DFT results

## BaCaMgZn (F-43m), neutral Ca-on-Mg antisite, 32-atom cell, from the pure elements
SevenNet-l3i5 (machine-learned potential) results
E_form: 0.48 eV

## Cu2BaGe (C2/m)
LDA results
density of states within about 0.4 eV of the Fermi energy: 0.435 states/eV per atom

## ZrHfSe3Te (P-3m1), Br_Se center (site 1 of 3), on 1 of 18 sublattice sites
HSE06+D3(BJ) results
density of states within about 0.4 eV of the Fermi energy: 0.208 states/eV per atom

## SnSrBa2O (P4/mmm)
r2SCAN results
remark: doubtful: two programs disagree under PBEsol
a-axis length: 5.429 Å
average distance from Ba to its 2 nearest neighbors: 2.715 Å

## RbFeSe2 (C2/c), As substituting for Se, 1 in 16
r2SCAN results
ΔE_sub: 1.88 eV

## Pt2Hf3Sc, (110)-oriented film, ~8 Å thick, indexed on the ordered crystal's axes, outermost Sc replaced by Li
PBEsol results
density of states within about 0.2 eV of the Fermi energy: 0.904 states/eV per atom

## LiRbO (Pnma), (100)-oriented surface, 9.7 Å thick film
WC results
remark: doubtful: it includes the strain energy of another functional's geometry
surface energy γ: 0.52 J/m2

## Ge3SiC4 (Pm), C_Ge⁰ center (1-fold site), 32-atom simulation cell, with respect to the elemental phases
LAK results
remark: doubtful: it includes the strain energy of another functional's geometry
E_form: 0.52 eV